Calculated properties

When bare RuO2(110) is calculated with rev-vdW-DF2, the mean d-band energy of surface-layer Ru relative to the Fermi energy is -1.20 eV.
We ran r2SCAN meta-GGA on a Zn atom (neighbours O at 1.96, 1.97, 2.01 and 2.05 Å; nearest metal Ga at 2.91 Å; 2.12 Å from the defect) at an O vacancy (charge +2; the missing O was bonded to 2 In and 2 Zn; nearest metals Zn at 1.8 Å, Zn at 2.1 Å, In at 2.3 Å, In at 2.7 Å and Ga at 3.3 Å) in non-crystalline In–Ga–Zn oxide with [In]:[Ga]:[Zn] = 2:1:1 (remark: not checked against measurements; a learned potential made the glass; includes a lasting rearrangement of the glass; without the cell's charged background, about 0.2 eV higher per unit of positive charge; with the core hole its sign may differ) and found that its initial-state zinc 1s core-electron binding energy minus its mean value in the film without defects is 0.17 eV and its ΔE_B(Zn 1s, initial state) with respect to the same site in the defect-free cell is 0.27 eV.
We ran HSE06 on r2SCAN+rVV10 geometries on Hf0.5Zr0.5O2 in the monoclinic P21/c structure, cation sublattice 12.5% occupied by Mo and 6.25% vacant to compensate the dopant charge (zero external stress, random alloy modelled by one Zr14Hf12Mo4O64 SQS) (remark: not checked against measurements) and found that its calculated energy gap (counting any defect levels) is 3.01 eV.
When an isolated neutral Fe–Ta atom pair (spin-polarized (unrestricted), lowest state found) is calculated with scalar-relativistic LDA (remark: unlike r2SCAN's), the number of excess majority-spin electrons at a distance of 0.4 Å is 3 and the number of excess majority-spin electrons at a distance of 0.7 Å is 1.
When an ordered alloy with Sc substituting for 1 of 4 Al atoms in AlN (space group P6_3mc) (wurtzite, charge-neutral Al3ScN4 cell, space group P3m1, Sc occupying entire (0001) planes, (10-10)[-12-10] shear with all other stress components relaxed) is calculated with r2SCAN meta-GGA, the interatomic distance of the most elongated Al-N neighbor pair at 17.5% applied shear strain is 1.979 Å, the interatomic distance of the most elongated Al-N neighbor pair at 21% applied shear strain is 1.987 Å, the interatomic distance of the most elongated Al-N neighbor pair at 22.8% applied shear strain is 1.990 Å and the interatomic distance of the most elongated Al-N neighbor pair at 24.5% applied shear strain is 1.992 Å.
We ran r2SCAN ΔSCF on HSE06 geometries on a Si atom (bonded to 4 O at 1.60 to 1.61 Å; 5.8 Å into the amorphous SiO2 from the interface) in a stack of amorphous SiO2 with a monoclinic HfO2(001) overlayer (remark: atoms' shifts narrowly missed their lab check; one small model of the interface; the frozen core made Si's shifts 12% too large in test molecules) and found that its Si 2p chemical shift from the average binding energy in the bulk-like region of the amorphous SiO2 is -0.21 eV.
We ran r2SCAN meta-GGA on an O atom (bonded to 3 Ga; 3.21 Å from the defect) at interstitial H (charge +1; as a hydroxyl; nearest metals Ga at 2.4 Å, Ga at 2.4 Å, Ga at 2.7 Å, Ga at 2.8 Å and Ga at 3.0 Å) in a-In-Ga-O (cation ratio In:Ga = 1:2) (remark: such values missed their lab check; a learned potential made the glass; includes a lasting rearrangement of the glass) and found that its oxygen-17 quadrupolar coupling C_Q is 3.83 MHz and its quadrupolar asymmetry parameter η_Q is 0.58.
When the gas-phase dissociative ionization e⁻ + LaCl3(PH3) → LaCl3⁺ + PH3 + 2 e⁻ is calculated with PBE0-D3(BJ)//ωB97X-D3(BJ) (remark: not checked against measurements), the 0 K thermochemical threshold energy is 10.64 eV.
We ran B3LYP-D4/C-PCM on F⁻-mediated splitting of Si(OSiH3)F2-OSiH3 (SiO2 model cluster) at its Si–O bond under aqueous conditions (associative attack at 1 molar etchant, with 3 more water molecules included explicitly) (remark: this method missed its lab check) and found that its Gibbs free energy increase at 25 °C between the two points that define the ωB97M-V barrier is 55.3 kJ/mol.
When 1-hexyne adsorbed on amorphous SiO2 with a methylated surface, used as a model of SiOCH, having 2.8 Si-CH3 and 1.4 OH per square nanometer (A = 1.45 nm², P = 10 Pa) is calculated with transition-state theory on r2SCAN+rVV10 (remark: not checked against measurements; one patch of a glass that a learned potential made; the slab may have a lower form), the log10 of the equilibrium fractional coverage of the molecular (non-dissociated) precursor state at 250 °C, ignoring its reactions is -6.4.
We ran r2SCAN meta-GGA on slip by 1/6[11-2] on the (111) plane in BN (space group F-43m) (glide set, free-electron concentration of 2×10²⁰ cm⁻³) (remark: not checked against measurements) and found that its γ_us (normal relaxation only) is 3537 mJ/m², its normalised shear displacement at the peak of the γ-line, out-of-plane relaxation only is 0.5, its ideal shear strength (atoms relaxed only normal to the slip plane) is 78.27 GPa and its γ-surface energy at the full slip vector, atoms relaxed only perpendicular to the slip plane is 218 mJ/m².
We ran one-shot HSE06 on r2SCAN+rVV10 orbitals and geometries on a free-standing (111) slab of polar orthorhombic (Pca21) Hf0.5Zr0.5O2 with 5 cation layers (polar axis c, Hf and Zr in alternate planes, at +1.5% biaxial strain, with 1 × (OH⁻ added on the positive face and H⁺ added on the negative face) per 47 Å² cell) (remark: this method missed its lab check; sensitive to the arrangement of H; the k-mesh can miss a band edge) and found that its bulk-based ionization potential (IP) of the positive polar face is 7.73 eV and its ionization energy from the bulk VBM at the negative polar surface is 7.04 eV.
When the gas-phase dissociation SbF2Br → SbF2 + Br is calculated with r2SCAN-D4//ωB97X-D3(BJ) (remark: not checked against measurements), the energy required to break the bond at T = 0 K is 3.12 eV.
When C at the Cu(111)/TaN(0001) coincidence interface with Ta-terminated WC-type TaN (substituting at the most open Cu lattice site, areal density one solute per 0.66 nm², 4:3 cell matching, rotation angle 30°, TaN in-plane strains of -0.6% and -0.6%) is calculated with r2SCAN meta-GGA (remark: not checked against measurements; an idealized interface, with no sites tried inside the TaN; the two sides sheared, so it depends on the coverage; the solute relaxes over 1 Å off that site), the solute trapping energy relative to an interstitial site in bulk Cu, negative if trapped is -1.40 eV.
We ran PBEsol on rescaled r2SCAN geometries (VASP) on interstitial H at the antiphase boundary on (110) in GaAs (space group F-43m) (after sliding sideways from the ideal structure, charge +1) (remark: not checked against measurements) and found that its segregation energy at the lowest-energy site in the fault (negative = bound) is -0.638 eV.
When a free-standing (100) film of 5 cation layers cut from non-polar orthorhombic (Pbcn) ZrO2 (indexed on a 5.0 × 5.6 × 5.2 Å cell, bare) is calculated with r2SCAN+rVV10 (remark: not checked against measurements; the Pbcn crystal isn't quite a minimum; it may have no barrier to the lower form; only metastable), the mean bond length of surface oxygen with 2 cation neighbours is 1.98 Å, the average Bader charge of surface O_2c is -1.20 e, the mean bond length of surface oxygen with 3 cation neighbours is 2.21 Å and the average Bader charge of surface O_3c is -1.39 e.